Computed values

When tetragonal Ag4Cu (P4/mmm) is calculated with hybrid DFT (HSE06), the DOS near EF (about ±0.4 eV) is 0.241 states/eV per atom. We ran DFT-PBEsol on Ti substituting for Pt in PtCu3 (Pm-3m) (1 in 8) and found that its DOS near EF (about ±0.4 eV) is 0.470 states/eV per atom.